Simulation summary

Task: estimate the DFT-r2SCAN result for In substituting for Zn in Ir2CoZn (Cm) (1 in 9).
Answer: D(E) averaged from about 0.4 eV below to about 0.4 eV above EF 0.697 states/eV per atom, spin polarisation in the vicinity of the Fermi level -36.47 %, total magnetization of the cell 25.13 μB and maximum spin magnetic moment on a single atom 2.143 μB